DFT results

At the HISS level, vanadium(III) oxyfluoride in P4<sub>1</sub>2<sub>1</sub>2 shows a theoretical band gap of 3.9 eV. At the HSE06@PBE level, MgZnCdSe<sub>2</sub>Te in Cmc2<sub>1</sub> shows a theoretical band gap of 1.9 eV.